Calculations on the band of the Si-O stretch of OH bonded to Si (mixed with the bend of OH bonded to Si; motion of the slab's own bonds; 8 modes per cell) at the reacting site before the step O-H* + HfCl4 → O-HfCl3* + HCl on (101)-oriented alpha-cristobalite SiO₂ with 4.9 Q3 Si-OH surface sites per nm² (A_cell = 1.6 nm²) with PBEsol (remark: such values missed their lab check in r2SCAN+rVV10) yield a mean harmonic wavenumber weighted by IR intensity of 910 cm^-1.
Calculations on the band of the Hf-O stretch of O bonded to two Ga and Hf (mixed with the Ga-O stretch of O bonded to two Ga and Hf; skeletal bend at Ga bonded to five O; one mode per cell) at the reacting site after the step HfCl4 → HfCl3* + Cl* on pristine (010) face of beta-Ga₂O₃ (A_cell = 1.4 nm²) with PBEsol (remark: such values missed their lab check in r2SCAN+rVV10; other bonds also changed, which the equation doesn't show; the product may have lower forms) yield a harmonic frequency ω of 641 cm^-1.
Calculations on the band of the antisymmetric Sn-O stretch of O bonded to Mo and three Sn (mixed with the Sn-O stretch of O bonded to Mo and Sn; the lower in wavenumber of 2 such; one mode per cell) at the reacting site after the step MoO2Cl2 → MoO2Cl* + Cl* on rutile-phase SnO₂(110), clean (A_cell = 1.3 nm²) with rev-vdW-DF2 (remark: such values missed their lab check in r2SCAN+rVV10; the product may have lower forms) yield a harmonic frequency ω of 515 cm^-1.
With rev-vdW-DF2, we obtain for the band of the symmetric Hf-O stretch of OH bonded to two Hf (mixed with the symmetric Hf-O stretch of O bonded to two Hf; 3 modes per cell) at the reacting site before the step (O)2HfCl2* + H2O → (O)2HfCl(OH)* + HCl (earlier: HfCl4 binds at O-H and loses Cl as HCl, then the grafted group loses Cl as HCl to another O-H) on hydroxylated monoclinic HfO₂(1̄11) slab carrying 2.3 bridging and 2.3 terminal OH groups per square nanometer (A_cell = 1.3 nm²) (remark: such values missed their lab check in r2SCAN+rVV10; less sure, as it couples to atoms that were held) a mean harmonic wavenumber weighted by IR intensity of 465 cm^-1.
With PBEsol, we obtain for the band of the bend of OH bonded to three Rh (mixed with the antisymmetric Rh-O stretch of OH bonded to three Rh; 2 modes per cell) at the reacting site after the step H2O → OH* + H* (H2O dissociates at a bond to H) on bare (111)-oriented Rh (A_cell = 1.0 nm²) (remark: such values missed their lab check in r2SCAN+rVV10; the product may have lower forms) a mean harmonic wavenumber weighted by IR intensity of 485 cm^-1.
Calculations on the band of the bend of CH bonded to two C (the 5th highest in wavenumber of 9 such; 2 modes per cell) at the reacting site after the step O-H* + SiPh(OMe)3 → O-SiPh(OMe)2* + MeOH on hydroxylated α-Al₂O₃(0001) (15.3 bridging OH/nm²) (A_cell = 1.4 nm²) with PBEsol (remark: such values missed their lab check in r2SCAN+rVV10; the product may have lower forms) yield a mean harmonic wavenumber weighted by IR intensity of 968 cm^-1.
Calculations on the band of the rock of CH3 bonded to Si (mixed with the antisymmetric Si-C stretch of CH3 bonded to Si; the 4th highest in wavenumber of 4 such; 2 modes per cell) at the reacting site after the step SiMe3(NMe2) → SiMe3* + NMe2* on uncovered InP(110) (A_cell = 1.5 nm²) with r2SCAN+rVV10 (remark: the product may have lower forms) yield a mean harmonic wavenumber weighted by IR intensity of 702 cm^-1 and a harmonic wavenumber ν̃ of the deuterated analogue (D instead of H) of 539 cm^-1.
With rev-vdW-DF2, we obtain for the band of the skeletal bend at Hf bonded to Ge and three N (mixed with the skeletal bend at N bonded to two C and Hf; torsion of CH3 bonded to N; one mode per cell) at the reacting site after the step Ge-H* + Hf(NMe2)4 → Ge-Hf(NMe2)3* + HNMe2 on H-passivated Ge(111) surface with one H bonded to each top-layer Ge (A_cell = 1.2 nm²) (remark: the product may have lower forms) a harmonic frequency ω of 300 cm^-1.
Calculations on the band of the Co-O stretch of O bonded to three Co and Mo (mixed with the Mo-O stretch of O bonded to three Co and Mo; one mode per cell) at the reacting site after the step MoOCl4 → MoOCl3* + Cl* on bare Co(0001) (0.8 nm² cell) with rev-vdW-DF2 (remark: such values missed their lab check in r2SCAN+rVV10; the product may have lower forms) yield a harmonic frequency ω of 543 cm^-1.
Calculations on the Hf_Y-Si_Y associate in cubic Y₂O₃ (charge -2, C1 symmetry, further mode above the host's phonon bands: the highest of 2, largest on an O with 1 Hf, 2 Y and 1 O as neighbours) with r2SCAN yield a harmonic frequency ω of 743 cm^-1.
Calculations on the band of the bend of OH bonded to three La (mixed with the bend of OH bonded to two La; the 3rd highest in wavenumber of 3 such; 5 modes per cell) at the reacting site before the step O-H* + MoO2Cl2 → O-MoO2Cl* + HCl on hydroxylated h-La₂O₃(0001) slab carrying 10.0 OH groups per nm² (A_cell = 1.2 nm²) with r2SCAN+rVV10 (remark: such values missed their lab check in r2SCAN+rVV10; one of several forms of this termination; less sure, as it couples to atoms that were held) yield a mean harmonic wavenumber weighted by IR intensity of 530 cm^-1 and a harmonic wavenumber ν̃ of the deuterated analogue (D instead of H) of 412 cm^-1.
With PBEsol, we obtain for the band of the twist of NH2 bonded to Hf and Si (mixed with the wag of NH2 bonded to Hf and Si; the higher in wavenumber of 2 such; one mode per cell) at the reacting site before the step N-H* + N-Hf(NH2)3* → (N)2Hf(NH2)2* + NH3 (earlier: HfCl4 binds at N-H and loses Cl as HCl, then NH3 replaces the grafted group's Cl with NH2, releasing HCl (three times)) on β-Si₃N₄(0001) functionalized with NH₂ at 6.0/nm² and NH at 6.0/nm² (A_cell = 1.5 nm²) (remark: such values missed their lab check in r2SCAN+rVV10) a harmonic frequency ω of 1009 cm^-1.
With r2SCAN+rVV10, we obtain for a gain peak (mostly the symmetric C-H stretch of CH3 bonded to Ga) in the infrared difference spectrum (after less before, reacting groups only, field normal to the surface, 20 cm-1 line width) of the step GaMe3 → GaMe2* + Me* on bare Ir(111) (1.0 nm² cell) (remark: such values missed their lab check in r2SCAN+rVV10; the product may have lower forms) a harmonic frequency ω of 3005 cm^-1.
Calculations on the C_S-Re_Mo associate in 2H-MoS₂ (space group P6₃/mmc, No. 194) (2H polytype, at the measured lattice, charge -1, Cs symmetry, local vibrational mode: the 3rd highest of 3) with r2SCAN yield a harmonic frequency ω of 587 cm^-1 and a vibrational frequency in the harmonic approximation with the defect's C labelled as ¹³C rather than ¹²C of 566 cm^-1.
With r2SCAN+rVV10, we obtain for a gain peak (mostly the umbrella of CH3 bonded to Pt; the lower in wavenumber of 2 such) in the infrared difference spectrum (after less before, reacting groups only, field normal to the surface, 20 cm-1 line width) of the step Pt(MeCp)Me3 → C9H15Pt* + H* (Pt(MeCp)Me3 dissociates at a C-H bond of the ring's methyl) on Ru(0001), with a quarter layer of O in hcp hollows (2×2) (1.0 nm² cell) (remark: such values missed their lab check in r2SCAN+rVV10; the product may have lower forms) a harmonic frequency ω of 1234 cm^-1.
Calculations on O on N's site next to interstitial H in BN (space group F-43m) (charge 0, C3v symmetry, local vibrational mode: the 2nd highest of 2, a bend or wag of H across its bond to B, 2-fold degenerate) with r2SCAN yield a harmonic frequency ω of 1899 cm^-1, a harmonic mode frequency computed with fewer finite displacements for comparison across exchange-correlation functionals of 1904 cm^-1 and a harmonic frequency with the defect's H replaced by D of 1395 cm^-1.
With r2SCAN, we obtain for the O_Se-V_W associate in 2H-WSe₂ (2H polytype, at the measured lattice, charge -3, Cs symmetry, local vibrational mode: the 2nd highest of 4, an asymmetric W-O-W stretch) a harmonic frequency ω of 466 cm^-1 and a harmonic vibrational frequency with ¹⁸O substituted for ¹⁶O at the defect O atom of 441 cm^-1.
With r2SCAN+rVV10, we obtain for a gain peak (mostly the antisymmetric C-H stretch of CH3 bonded to Si) in the infrared difference spectrum (after less before, reacting groups only, field normal to the surface, 20 cm-1 line width) of the step SiMe3(NMe2) → SiMe3* + NMe2* on uncovered GaN(101̄0) (A_cell = 1.0 nm²) (remark: the product may have lower forms) a harmonic frequency ω of 3094 cm^-1.
With r2SCAN+rVV10, we obtain for a gain peak (mostly the C-C stretch of CH3 bonded to C) in the infrared difference spectrum (after less before, reacting groups only, field normal to the surface, 20 cm-1 line width) of the step Si-H* + Ir(acac)3 → Si-Ir(acac)2* + Hacac on H-passivated Si(100)-2×1 surface made up of H–Si–Si–H dimers (A_cell = 1.2 nm²) (remark: the product may have lower forms) a harmonic frequency ω of 1291 cm^-1.
Calculations on the band of the symmetric N-C stretch of CH2 bonded to C and N (mixed with the C-C stretch of CH3 bonded to C; rock of CH3 bonded to C; the higher in wavenumber of 2 such; one mode per cell) at the reacting site before the step O-SiH2(NEt2)* + H2O → O-SiH2(OH)* + HNEt2 (earlier: SiH2(NEt2)2 binds at O-H and loses NEt2 as HNEt2) on amorphous InGaZnO₄ slab bearing 6.9 OH per square nanometer of surface (A_cell = 1.2 nm²) with rev-vdW-DF2 (remark: such values missed their lab check in r2SCAN+rVV10; one small patch, and a learned potential made the glass) yield a harmonic frequency ω of 1011 cm^-1.
With r2SCAN+rVV10, we obtain for a gain peak (mostly the N-C stretch of CH2 bonded to C and N) in the infrared difference spectrum (after less before, reacting groups only, field normal to the surface, 20 cm-1 line width) of the step Si-H* + Hf(NEtMe)4 → Si-Hf(NEtMe)3* + HNEtMe on H-saturated Si₀.₅Ge₀.₅(100)-(2×1) with one H per dimerized surface atom (A_cell = 1.2 nm²) (remark: one random arrangement of the alloy; the product may have lower forms) a harmonic frequency ω of 1180 cm^-1.
With rev-vdW-DF2, we obtain for the band of the symmetric N-H stretch of hydrogen-bonded NH2 bonded to Al (2 modes per cell) at the reacting site after the step N-H* + N-Hf(NH2)3* → (N)2Hf(NH2)2* + NH3 (earlier: HfCl4 binds at N-H and loses Cl as HCl, then NH3 replaces the grafted group's Cl with NH2, releasing HCl (three times)) on AlN(101̄0) with 1 ML NH₂ atop surface Al and 1 ML H atop surface N (one per site) (A_cell = 0.9 nm²) (remark: the product may have lower forms) a mean harmonic wavenumber weighted by IR intensity of 3338 cm^-1.